Calculations on K2NaLiTeSe [I212121] with GGA-PBEsol (remark: doubtful) yield a directionally averaged hole effective mass (harmonic mean) of 0.729 mₑ. Calculations on yttrium indium sulfide (Y3InS6) [R3] with r²SCAN+D3(BJ) yield an ε∞ (isotropic average) of 6.083, a zero-frequency electronic refractive index (directional average) of 2.466 and an optical birefringence (extraordinary minus ordinary) of -0.022. Calculations on Li2Tl2STe3 [C2] (-1% biaxial strain in the (001) plane) with GGA-PBEsol (remark: without LO-TO splitting) yield a maximum zone-center phonon frequency (no LO-TO splitting) of 400 cm^-1. Calculations on HfNi2Si2 [Fmmm] with LDA yield a V/N of 12.9 A^3/atom. With PET-MAD-S 1.6 (machine-learned potential), we obtain for Sc2AlN3 [C2/m] (+0.75% shear strain between [010] and [100]) a strain energy Es of 0.264 meV/atom and a shear stress of 1.091 GPa. Calculations on Cu5Ga [Cmmm] (+1% biaxial strain in the (001) plane) with HSE yield a V/N of 12.5 A^3/atom. With Stillinger-Weber (force field), we obtain for CdZn4Te5 [P3m1] a frequency of the lowest Γ-point optical mode (negative values denote imaginary frequencies) of 16.07 cm^-1. With GGA-PBEsol, we obtain for PbCd3Se3S [Cm] (remark: doubtful) a directionally averaged hole effective mass (harmonic mean) of 0.955 mₑ. Calculations on BaPd2Sn2 [C2/m] (+1.6% uniaxial strain along [100]) with r²SCAN yield a lattice constant a of 11.79 Å, a cell length b of 4.722 Å, a c-axis lattice parameter of 4.921 Å, a density ρ of 7.650 g/cm3, a ⟨dNN⟩ of 2.819 Å and a shortest bond length from Pd to its first coordination sphere of 2.676 Å. Calculations on beryllium magnesium zinc telluride (BeMg2ZnTe4) [P-42m] with HSE yield a bulk elastic modulus of 45 GPa. Calculations on Ag3PS4 [I-42m] with LDA (remark: doubtful: it includes the strain energy of another functional's geometry) yield an E_f of -0.21 eV atom⁻¹. Calculations on pyrite-type SiN2 with MACE-MPA-0+D3(BJ) (machine-learned potential) yield a V/N of 7.2 A^3/atom.